{"compound": "Li3Cu", "space_group": "Pm-3m", "method": "PET-OMat-S (machine-learned potential)", "formation energy per atom [eV per atom]": 0.01}
{"compound": "Mg3InC", "space_group": "Pm-3m", "method": "r2SCAN", "formation energy per atom [eV per atom]": 0.07}
{"compound": "Ta2RuCu", "space_group": "I4/mmm", "method": "PBEsol", "formation energy per atom [eV per atom]": -0.07}
{"compound": "LiCo2Ge", "space_group": "Fm-3m", "method": "PBEsol", "formation energy per atom [eV per atom]": -0.23}
{"compound": "Ga3N2P", "space_group": "Imm2", "method": "PBE+D3(BJ)", "remark": "doubtful: it includes the strain energy of another functional's geometry", "formation energy per atom [eV per atom]": -0.38}
{"compound": "TiCoCu2", "space_group": "P4mm", "method": "optB88-vdW", "formation energy per atom [eV per atom]": -0.13}
{"compound": "TiWTaAl", "space_group": "F-43m", "method": "r2SCAN", "formation energy per atom [eV per atom]": -0.16}
{"compound": "hexagonal VB2", "method": "LDA", "remark": "doubtful: it includes the strain energy of another functional's geometry", "formation energy per atom [eV per atom]": -0.83, "expt.": "formation enthalpy -203.8 kJ/mol, or -0.7041 eV/atom (hexagonal, 298 K)"}
{"compound": "In2BPAs2", "space_group": "I-4m2", "method": "SevenNet-0 (machine-learned potential)", "formation energy per atom [eV per atom]": 0.03}
{"compound": "Ni3Sn2Te2", "space_group": "R-3m", "method": "PW91", "remark": "doubtful: it includes the strain energy of another functional's geometry", "formation energy per atom [eV per atom]": -0.10}
{"compound": "CuZnO2", "space_group": "I-42d", "method": "PBEsol", "formation energy per atom [eV per atom]": -0.92}
{"compound": "wurtzite CdSe", "space_group": "P6_3mc", "method": "PBEsol", "formation energy per atom [eV per atom]": -0.56, "expt.": "formation enthalpy -144.8 kJ/mol, or -0.7504 eV/atom (hexagonal, 298 K)"}